Calculated properties

Q: What does r²SCAN, of the electrons alone, at long wavelengths give for Sr2CaF6 (Immm)?
A: The refr. index is 1.474 and the birefringence is 0.001.